{"formula": "Al2InGa3As6", "sg": "P31m", "xc": "PET-OMAD-S+D3(BJ) (machine-learned potential)", "highest zone-centre vibration of the computed cell [cm⁻¹]": 371.4, "energy of mixing from InGaAs2 and AlGaAs2 in the P3m1 structure [meV/atom]": -5.423}
{"formula": "ε-InSe", "case": "two-dimensional structure, 2 layers", "xc": "PBE+D3(BJ)", "cleavage energy [J/m²]": 0.31}
{"formula": "alpha-SnS", "case": "(110) surface plane, 7.6 Å film", "xc": "PBE0@PBE", "ionization potential [eV]": 5.91, "experiment": "SnS (Pnma): ionisation energy 4.71 eV (single crystal, 300 K, XPS)"}
{"formula": "SnSb2Te4", "case": "Bi substituting for Sb in a sheet, 1 in 8", "xc": "HSE06@PBE", "ionization potential [eV]": 5.03}